Simulation summary

Crystal; Symmetry; System; Method; Remark; Result
Mg4MnO5; I4/m; -; r2SCAN+rVV10; -; CBM effective mass 0.37 mₑ
10H-silicon carbide; P3m1; (11-20) facet; band alignment (HSE06, as a correction to r2SCAN+rVV10); -; "energy difference E_C − E(H⁺/H₂) at pH 7 (HSE06, vacuum scale) 1.00 eV; VBM offset below the O₂/H₂O redox level at pH 7 (HSE06) 1.03 eV; min(HER margin, OER margin) at pH = 7 (HSE06, most stable surface) 1.00 eV"
In2Hf4N3; P-3m1; -; r2SCAN, with faces that a learned potential relaxed and DFT didn't; -; 5 nm particle formation energy from slabs optimized with a machine learning potential rather than DFT -1.131 eV atom⁻¹
Ga3Te2Se; Cm; -; rev-vdW-DF2; -; V/N 29 A^3/atom
Ti3AlB4N2; P63/mmc; -; r2SCAN; -; total magnetic moment per atom 0.0 Bohr magnetons per atom
BaB2S; P4/mmm; -; r2SCAN+rVV10; -; K_0 70 GPa
MgSnO2(OH)2; P21/c; -; r2SCAN+rVV10, without spin-orbit coupling, over all directions; -; CBM effective mass 0.35 mₑ
LiAl5Sb4Te2; C2; -; HSE06; -; theoretical band-gap energy 1.9 eV
GeSiSe3; C2/m; -; DD-r2SCANH with spin-orbit coupling; -; theoretical band-gap energy 1.9 eV
Sr3Ir2O9; R-3; -; r2SCAN; -; "maximum local magnetic moment 0.94 Bohr magnetons; spontaneous magnetization 0.00 T; energy of the lowest non-ferromagnetic order relative to the ferromagnetic state -82.7 meV per magnetic atom"
Hf5Re3Hg3; P4/nmm; (001) facet; r2SCAN; -; surface energy per unit area 0.7 J m-2
Ge2Nb9S6; P-62m; -; r2SCAN; -; E_f -0.9 eV atom⁻¹
angelellite (Fe4O3(AsO4)2); -; -; r2SCAN; -; "spontaneous magnetization 0.00 T; energy of the lowest non-ferromagnetic order relative to the ferromagnetic state -211 meV per magnetic atom"
Ba2Sr2O(O2)3; P4/mmm; (001) facet; band alignment in G0W0 (on r2SCAN's bands); the crystal distorts in a learned potential; "E_vac − E_VBM (G0W0, lowest-energy surface) 5.89 eV; depth of the G0W0 quasiparticle conduction band edge below the vacuum level 1.66 eV"
metamunirite (sodium metavanadate); -; -; r2SCAN; -; "shear modulus G 23 GPa; Young's modulus (Y) 57 GPa"
CaMgMo6S8; P1; -; evGW0 from r2SCAN; -; minimum direct band gap (evGW0) 2.05 eV